Crystal & Space group & Case & Theory & Remark & Result \\
\hline
U$_2$Ni$_{12}$P$_7$ & P$\bar{6}$ & neutral P vacancy defect (VP) (7-fold site), 42-atom cell & GGA-PBEsol & doubtful & electronic DOS in a window of about ±0.4 eV centered on the Fermi energy 1.018 states/eV per atom; M$_{tot}$ per cell 8.07 μ_B \\
Rh$_2$PtIn & P4/mmm & - & r2SCAN+D3(BJ)-ATM+SOC & - & electronic DOS in a window of about ±0.4 eV centered on the Fermi energy 0.835 states/eV per atom \\
Ba$_8$RhAu$_4$ & R$\bar{3}$m & Pt dopant on an Au site (PtAu) (site 1 of 2), 1 in 8 & SOGGA & - & electronic DOS in a window of about ±0.4 eV centered on the Fermi energy 0.721 states/eV per atom \\
Nb$_4$AlC$_3$ MAX phase & - & Cd dopant on a Nb site (CdNb) (3-fold site), 12.5% Cd & HSE12s+SOC & - & electronic DOS in a window of about ±0.4 eV centered on the Fermi energy 0.242 states/eV per atom \\
CoGa$_4$Al & I4/mcm & - & r²SCAN & - & electronic DOS in a window of about ±0.4 eV centered on the Fermi energy 0.369 states/eV per atom \\
Heusler NbCo$_2$Al & Fm$\bar{3}$m & neutral Nb on the Co site (NbCo), 32-atom cell & HSE03 & - & electronic DOS in a window of about ±0.4 eV centered on the Fermi energy 0.267 states/eV per atom; M$_{tot}$ per cell 12.01 μ_B; maximum local spin moment 1.421 μ_B \\
Zr5S2 & P-1 & - & r²SCAN & - & electronic DOS in a window of about ±0.4 eV centered on the Fermi energy 0.645 states/eV per atom \\
rock-salt hafnium nitride & - & Zr dopant on a Hf site (ZrHf), 1 in 27 & GGA-PBEsol & - & electronic DOS in a window of about ±0.4 eV centered on the Fermi energy 0.283 states/eV per atom \\
Sr$_2$CuGa & R3m & Ca dopant on a Sr site (CaSr) (site 1 of 2), 1 in 14 & r²SCAN & - & electronic DOS in a window of about ±0.4 eV centered on the Fermi energy 0.740 states/eV per atom \\
CaMg$_8$Al$_4$ & C2/m & neutral Ca on the Al site (CaAl), 26-atom cell & r²SCAN & - & electronic DOS in a window of about ±0.4 eV centered on the Fermi energy 0.390 states/eV per atom \\
YB$_2$C & Pbam & - & optB86b-vdW & - & electronic DOS in a window of about ±0.4 eV centered on the Fermi energy 0.207 states/eV per atom \\
L21 TiPd$_2$In & - & Pt dopant on a Pd site (PtPd), 1 in 16 & r²SCAN & - & electronic DOS in a window of about ±0.4 eV centered on the Fermi energy 0.713 states/eV per atom \\
V$_8$Ga$_2$C$_3$N$_3$ & P$\bar{3}$m1 & Ta dopant on a vanadium site ($\mathrm{Ta_{V}}$) (next to 3 N), 12.5% Ta & SG4 & - & electronic DOS in a window of about ±0.4 eV centered on the Fermi energy 0.543 states/eV per atom \\
CaNi$_4$B & P6/mmm & - & HSE & - & electronic DOS in a window of about ±0.4 eV centered on the Fermi energy 0.428 states/eV per atom \\
La$_2$Zn$_5$Al$_3$ & C222 & - & r²SCAN & - & electronic DOS in a window of about ±0.4 eV centered on the Fermi energy 0.401 states/eV per atom \\
ordered In$_{0.25}$Ga$_{0.25}$Al$_{0.5}$Sb & P$\bar{4}$2m & - & GGA-PBEsol & - & electronic DOS in a window of about ±0.4 eV centered on the Fermi energy 0.403 states/eV per atom \\
In$_5$N$_2$PAs$_2$ & Cm & S dopant on an As site (SAs), 1 in 6 & GGA-PBEsol & - & electronic DOS in a window of about ±0.4 eV centered on the Fermi energy 0.127 states/eV per atom \\
Rh$_2$CuAl & P4/mmm & neutral Al on the Rh site (AlRh), 32-atom cell & HSE & - & electronic DOS in a window of about ±0.4 eV centered on the Fermi energy 0.497 states/eV per atom \\
LaYPt$_2$ & Amm2 & - & HSE & - & electronic DOS in a window of about ±0.4 eV centered on the Fermi energy 0.548 states/eV per atom \\
Zr2Pt2SSe7 & P3m1 & Sb substituting for Se (site 3 of 7), 1 in 21 & HSE06+D3(BJ) & - & electronic DOS in a window of about ±0.4 eV centered on the Fermi energy 0.146 states/eV per atom \\
HfAu & Pmma & - & LDA & - & electronic DOS in a window of about ±0.4 eV centered on the Fermi energy 0.977 states/eV per atom \\
Ga2Al6N7P & P3m1 & Zn substituting for Ga (next to 1 N), 25% Zn & LDA & - & electronic DOS in a window of about ±0.4 eV centered on the Fermi energy 0.057 states/eV per atom \\
MnFePt$_2$Ni$_{12}$ & P4/mmm & neutral Ni on the Pt site (NiPt) (site 2 of 2), 32-atom cell & r²SCAN & - & electronic DOS in a window of about ±0.4 eV centered on the Fermi energy 0.944 states/eV per atom; M$_{tot}$ per cell 32.43 μ_B; maximum local spin moment 3.704 μ_B \\
NbRhSi & Pnma & neutral Nb on the Rh site (NbRh), 24-atom cell & r²SCAN & - & electronic DOS in a window of about ±0.4 eV centered on the Fermi energy 0.475 states/eV per atom \\